1. MgAl₁₀O₁₆ in R3m: hybrid DFT (HSE06) calculated min. direct gap 6.716 eV